We ran DFT (PBE) on HfMo3N4 (P-3m1) and found that its theoretical density is 10.31 g cm⁻³, its formation energy with respect to competing phases is 128 meV/atom, its crystal binding energy relative to isolated atoms is 6.40 eV per atom and its Fermi-level density of states is 0.34 per eV per atom.

We ran r2SCAN meta-GGA on LaNi3Pt2 (Cmmm) and found that its theoretical density is 12.31 g cm⁻³, its formation energy with respect to competing phases is -17 meV/atom, its crystal binding energy relative to isolated atoms is 5.48 eV per atom and its Fermi-level density of states is 0.64 per eV per atom.

When Lu3In2Ga7O18 (Cm) is calculated with r2SCAN meta-GGA, the theoretical density is 6.88 g cm⁻³ and the crystal binding energy relative to isolated atoms is 5.42 eV per atom.

When CdSnP2 (chalcopyrite, I-42d) is measured, the density is 4.853 g/cm³ (X-ray). When CdSnP2 (Pna2_1) is calculated with r2SCAN meta-GGA, the theoretical density is 4.77 g cm⁻³, the formation energy with respect to competing phases is -21 meV/atom and the crystal binding energy relative to isolated atoms is 2.95 eV per atom.

When Ni3PS4 (C2) is calculated with r2SCAN meta-GGA, the theoretical density is 4.35 g cm⁻³, the formation energy with respect to competing phases is 163 meV/atom, the crystal binding energy relative to isolated atoms is 3.95 eV per atom and the Fermi-level density of states is 0.30 per eV per atom.

We ran r2SCAN meta-GGA on MgCdF4 (Cmc2_1) and found that its theoretical density is 4.82 g cm⁻³, its formation energy with respect to competing phases is 79 meV/atom and its crystal binding energy relative to isolated atoms is 4.14 eV per atom.

In the lab, Na2O (Fm-3m) shows a density of 2.39 g/cm³ (298 K) and a cohesive energy of 881 kJ/mol (atomization energy of the solid, per formula unit). We ran r2SCAN meta-GGA on Na2O (P42/mnm) and found that its theoretical density is 2.10 g cm⁻³, its formation energy with respect to competing phases is 64 meV/atom and its crystal binding energy relative to isolated atoms is 2.96 eV per atom.

When LiSmSiO4 (I-4) is calculated with r2SCAN meta-GGA, the theoretical density is 5.16 g cm⁻³ and the formation energy with respect to competing phases is 62 meV/atom.

When Lu2In (P63/mmc) is calculated with r2SCAN meta-GGA, the theoretical density is 9.91 g cm⁻³, the formation energy with respect to competing phases is -10 meV/atom, the crystal binding energy relative to isolated atoms is 4.10 eV per atom and the Fermi-level density of states is 0.93 per eV per atom.

We ran r2SCAN meta-GGA on Sr2PdTl (Fm-3m) and found that its theoretical density is 6.85 g cm⁻³, its formation energy with respect to competing phases is 149 meV/atom, its crystal binding energy relative to isolated atoms is 2.86 eV per atom and its Fermi-level density of states is 0.76 per eV per atom.

We ran r2SCAN meta-GGA on Zn3Si2S3 (R3m) and found that its theoretical density is 3.59 g cm⁻³, its formation energy with respect to competing phases is 282 meV/atom and its crystal binding energy relative to isolated atoms is 3.28 eV per atom.

In the lab, TlReO4 (phase not stated) shows a density of 6.89 g/cm³. When TlReO4 (P-4) is calculated with r2SCAN meta-GGA, the theoretical density is 6.63 g cm⁻³, the formation energy with respect to competing phases is 16 meV/atom and the crystal binding energy relative to isolated atoms is 5.14 eV per atom.